{"formula": "orthorhombic NiKPO₄", "sg": "Pna2₁, no. 33", "xc": "r²SCAN+U", "electrons per atom (filled shells, O 2p)": 5.1, "band centre from the valence band top (filled shells, O 2p) [eV]": -2.96}